Computed values

When the (Be(Al)–Ge(Al)) defect complex in AlN (charge +1, C1 symmetry) is calculated with PBEsol at r2SCAN's lattice, the interatomic distance d_Be–N from the defect Be, averaged over 2 adjacent N atoms is 1.714 Å.